formula; space group; system; method; remark; result
monoclinic hafnium oxide; -; pair made of a carbon dopant on an oxygen site and copper in an interstitial position (C_O–Cu_i), charge 0, spin 1/2, on the O site with 4 Hf at a mean 2.20 Å, about C1 symmetry, nucleus: O with 4 Hf at 2.11 to 2.27 Å, 2.73 Å from the atom with the most spin; r2SCAN on HSE06 geometries; -; "¹⁷O quadrupole coupling constant 0.74 MHz; net unpaired spin inside the atomic Voronoi polyhedron 0.018 electrons"
monoclinic zirconia; P21/c; pair made of a chlorine dopant on an oxygen site and a tantalum dopant on a zirconium site (Cl_O–Ta_Zr), charge +1, spin 1/2, on the O site with 3 Zr at a mean 2.09 Å, about C1 symmetry, nucleus: O with 1 Ta at 2.03 Å and 3 Zr at 2.17 to 2.30 Å, 2.03 Å from the atom with the most spin; r2SCAN on HSE06 geometries; -; "¹⁷O quadrupole coupling constant -1.06 MHz; net unpaired spin inside the atomic Voronoi polyhedron 0.067 electrons"
HZO (HfZrO4); Pc; pair made of an yttrium dopant on a zirconium site and hydrogen in an interstitial position (Y_Zr–H_i), polar orthorhombic phase, Hf and Zr in alternate (001) planes, charge -1, spin 1/2, about C1 symmetry, nucleus: O with 2 Hf at 2.13 to 2.28 Å and 2 Zr at 2.14 to 2.21 Å, 2.21 Å from the atom with the most spin; DD-PBE0 on HSE06 geometries; "this charge is never the stable one; the sign means little, as η is near 1"; ¹⁷O quadrupole coupling constant 1.25 MHz
tetragonal hafnium silicate (HfSiO4); I41/amd; pair made of a fluorine dopant on an oxygen site and hydrogen in an interstitial position (F_O–H_i), charge -1, spin 1/2, about C1 symmetry, nucleus: O with 1 Si at 1.65 Å and 2 Hf at 2.16 to 2.22 Å, 4.43 Å from the atom with the most spin; HSE06; "this charge is never the stable one; the sign means little, as η is near 1"; "¹⁷O quadrupole coupling constant 3.35 MHz; electric field gradient asymmetry parameter 0.92"
α-alumina; R-3c; pair made of a carbon dopant on an oxygen site and copper in an interstitial position (C_O–Cu_i), charge +1, spin 1, about C1 symmetry, nucleus: O with 4 Al at 1.85 to 2.15 Å and 1 Cu at 1.98 Å, 2.88 Å from the atom with the most spin; r2SCAN on HSE06 geometries; -; "¹⁷O quadrupole coupling constant 1.35 MHz; net unpaired spin inside the atomic Voronoi polyhedron 0.071 electrons"